DFT results

Formula & Case & Functional & Remark & Result \\
\hline
bare Nb(110) surface & ordered monolayer of the carboxylic acid C7H6O2 (R-COOH → RCOO* + ½ H2, R = phenyl), coverage 5.21 molecules nm⁻², 2 per surface cell & rev-vdW-DF2 & not checked against measurements; a carboxylate has bent over, and binds through its carbon too & reaction energy per molecule (from the uncoated surface and the gas, negative if favourable) -3.01 eV; reaction energy per area (from the uncoated surface and the gas, negative if favourable) -15.7 eV/nm² \\
4H-SiC(0001) surface with 1 ML OH (one per outermost Si atom) & ordered monolayer of the aminosilane C12H29NSi (O-H* + R-SiMe2(NMe2) → O-SiMe2R* + HNMe2, R = octyl), coverage 2.04 molecules nm⁻², 1 per surface cell & BEEF-vdW on rev-vdW-DF2 geometries & not checked against measurements; on the hexagonally stacked one of this polytype's two terraces & reaction energy per molecule (from the uncoated surface and the gas, negative if favourable) -0.60 eV \\